DFT results

- OH-terminated amorphous Ta<sub>2</sub>O<sub>5</sub> (4.7 OH nm⁻²), reaction [C5H7O2]* + Hf(NMe2)4 → NMe2* + [C5H7O2]Hf(NMe2)3* (Hf(NMe2)4 = tetrakis(dimethylamido)hafnium) at a full inhibitor layer of acetylacetone (enol) (bound by Hacac + OH* → C5H7O2* + H2O; 3.1 per nm²), lateral cell area: 1.27 nm²: optB88-vdW//r²SCAN+rVV10 (remark: not checked against measurements; an unconfirmed saddle; one patch of a glass that a learned potential made; the slab has a lower form) transition-state energy (relative to the separated reactants) 0.62 eV, activation barrier (from the adsorbed state) 1.75 eV
- amorphous SiO2 with 4.1 OH per nm², reaction O-H* + MoO2Cl2 → O-MoO2Cl* + HCl at a full inhibitor layer of 1,2,4-triazole (bound by triazole + OH* → C2H2N3* + H2O; 3.4 per nm²), less one molecule per cell,, 1.45 nm² cell: r²SCAN+rVV10 (remark: not checked against measurements; one patch of a glass that a learned potential made; the slab has a lower form) transition-state energy (relative to the separated reactants) -0.18 eV, activation barrier (from the adsorbed state) 0.91 eV, reaction energy (from the separated reactants to the separated products) 0.09 eV
- bare ruthenium(0001), reaction Hf(NMe2)4 → C8H23HfN4* + H* (by C-H scission; Hf(NMe2)4 = tetrakis(dimethylamido)hafnium) at a full inhibitor layer of aniline (bound by aniline → C6H6N* + ½ H2; 1.9 per nm²), less one molecule per cell,, lateral cell area: 1.57 nm²: r²SCAN+rVV10 (remark: not checked against measurements) transition-state energy (relative to the separated reactants) -2.60 eV, activation barrier (from the adsorbed state) 0.48 eV, shift of the transition-state energy by the inhibitor (inhibited less uninhibited surface, each at its best site) 0.98 eV, reaction energy (from the separated reactants to the adsorbed products) -3.67 eV
- bare copper(111), reaction Hf(NEtMe)4 → Hf(NEtMe)3* + NEtMe* (Hf(NEtMe)4 = tetrakis(ethylmethylamido)hafnium) at a full inhibitor layer of acetylacetone (enol) (bound by Hacac → C5H7O2* + ½ H2; 2.7 per nm²), less one molecule per cell,, lateral cell area: 1.48 nm²: rev-vdW-DF2//r²SCAN+rVV10 (remark: not checked against measurements; an unconfirmed saddle; the inhibitors move aside, over an unknown barrier) transition-state energy (relative to the separated reactants) 0.49 eV, activation barrier (from the adsorbed state) 1.46 eV, shift of the transition-state energy by the inhibitor (inhibited less uninhibited surface, each at its best site) 1.36 eV
- bare W(110), reaction Ru(EtCp)(NC4H4) → C11H12NRu* + H* (by C-H scission; Ru(EtCp)(NC4H4) = (ethylcyclopentadienyl)(pyrrolyl)ruthenium), 1.13 nm² cell: rev-vdW-DF2//r²SCAN+rVV10 (remark: r2SCAN+rVV10 missed its lab check on barriers) transition-state energy (relative to the separated reactants) -3.67 eV
- OH-terminated amorphous HfO<sub>2</sub> (6.7 OH nm⁻²), reaction O-H* + Ru(EtCp)2 → O-Ru(EtCp)* + EtCpH (Ru(EtCp)2 = bis(ethylcyclopentadienyl)ruthenium) at a full inhibitor layer of acetic acid (bound by AcOH + OH* → C2H3O2* + H2O; 6.7 per nm²), less one molecule per cell,, lateral cell area: 1.19 nm²: HSE06-D3(BJ)//r²SCAN+rVV10 (remark: not checked against measurements; a surface atom is drawn up, over an unknown barrier; an unconfirmed saddle; one patch of a glass that a learned potential made) transition-state energy (relative to the separated reactants) 2.21 eV, activation barrier (from the adsorbed state) 2.91 eV, shift of the transition-state energy by the inhibitor (inhibited less uninhibited surface, each at its best site) 1.48 eV
- OH-terminated amorphous Al<sub>2</sub>O<sub>3</sub> (7.2 OH nm⁻²), reaction O-H* + Mo(MeCp)(CO)2(NO) → O-Mo(CO)2(NO)* + MeCpH (Mo(MeCp)(CO)2(NO) = dicarbonyl(methylcyclopentadienyl)(nitrosyl)molybdenum) at a full inhibitor layer of (dimethylamino)trimethylsilane (bound by SiMe3(NMe2) + H* → SiC3H9* + C2H7N; 2.7 per nm²), less one molecule per cell,, lateral cell area: 1.11 nm²: HSE06-D3(BJ)//r²SCAN+rVV10 (remark: not checked against measurements; an unconfirmed saddle; one patch of a glass that a learned potential made; the slab has a lower form) transition-state energy (relative to the separated reactants) 0.74 eV, activation barrier (from the adsorbed state) 1.66 eV, shift of the transition-state energy by the inhibitor (inhibited less uninhibited surface, each at its best site) 0.53 eV
- amorphous Si3N4 with 4.3 NH2 and 4.3 NH per nm², reaction RuO4 → RuO4* (in which the surface's Si-N bond parts) at a full inhibitor layer of butyltrihydroxysilane (bound by Si(nBu)(OH)3 + NH2* → SiC4H11O3* + NH3; 3.4 per nm²), 1.16 nm² cell: optB88-vdW//r²SCAN+rVV10 (remark: not checked against measurements; a structure isn't fully relaxed; from a constrained structure, not a true saddle; its edge-sharing tetrahedra may be unusually reactive; its electronic state is in doubt; one patch of a glass that a learned potential made; the slab has a lower form) transition-state energy (relative to the separated reactants) 2.83 eV, activation barrier (from the adsorbed state) 3.36 eV, shift of the transition-state energy by the inhibitor (inhibited less uninhibited surface, each at its best site) 2.64 eV
- bare molybdenum(110), reaction Ru(tmm)(CO)3 → Ru(tmm)(CO)2* + CO* (Ru(tmm)(CO)3 = tricarbonyl(trimethylenemethane)ruthenium) at a full inhibitor layer of pyridine (bound by pyridine → C5H4N* + ½ H2; 4.6 per nm²), lateral cell area: 1.54 nm²: rev-vdW-DF2//r²SCAN+rVV10 (remark: not checked against measurements; from a constrained structure, not a true saddle) transition-state energy (relative to the separated reactants) 2.84 eV, activation barrier (from the adsorbed state) 3.26 eV, shift of the transition-state energy by the inhibitor (inhibited less uninhibited surface, each at its best site) 7.59 eV
- bare TiN(100) surface, reaction MoCl5 → MoCl4* + Cl* at a full inhibitor layer of pyrrole (bound by pyrrole → C4H4N* + ½ H2; 3.9 per nm²), less one molecule per cell,, lateral cell area: 1.78 nm²: r²SCAN+rVV10 (remark: not checked against measurements; from a constrained structure, not a true saddle; the inhibitors move aside, over an unknown barrier) transition-state energy (relative to the separated reactants) -3.05 eV, shift of the transition-state energy by the inhibitor (inhibited less uninhibited surface, each at its best site) 2.58 eV
- hydrogenated amorphous SiCN with 39 atomic percent hydrogen (simulated as Si<sub>36</sub>N<sub>22</sub>C<sub>28</sub>H<sub>54</sub>), reaction Si-CH3 + H2 → Si-H + CH4 of one molecule with one Si-CH3 bond, at one 1.87 Å Si–C linkage selected for a low-energy saddle point, target Si bonded to 2 N and 2 C, leaving C to 3 H and 1 Si, with Si–C–X angles of 109°, 110° and 114°: r²SCAN+rVV10 (remark: barely checked against measurements; the glass is a bond-switching model; other bonds change too; probably about 0.2 eV too low, to judge by coupled cluster on molecules) transition-state energy (relative to the free gas and the empty glass) 2.56 eV, activation barrier (from the molecule's lowest state beside the bond) 2.65 eV